NiSmSb2 (001) [P4/nmm]
functional: the study of adsorption in HSE06+D4 (starting from r2SCAN's structures)
Cl adsorption energy (HSE06+D4): -2.52 eV